First-principles data

| crystal | symmetry | method | calculated band gap [eV] |
|---|---|---|---|
| Ca2SiS4 | Fddd, no. 70 | GW (G0W0 from PBEsol) | 4.18 |
| Zn3MgSTe3 | Pm, no. 6 | DFT-LDA | 0.47 |